DFT results

DFT-PBEsol run on MgHg2ZnS4 (P3m1) finished: lowest optical-branch frequency at the BZ center (negative for an imaginary mode) = 21.80 cm-1, mean κ_lat (T = 300 K) = 1.840 W/mK, κ_lat ⊥ c at 300 K = 2.357 W/mK, average lattice thermal conductivity of the isotopically pure crystal at 300 K = 1.877 W/mK